Computed values

- CoMn3Ni4 (P4/mmm), +2.4% uniaxial strain along [110]: BLYP (remark: not the ground state) DOS near E_F (about ±0.2 eV) 1.333 states/eV per atom, spin polarization near the Fermi level 12.39 %, maximum site-projected spin moment 1.705 Bohr magnetons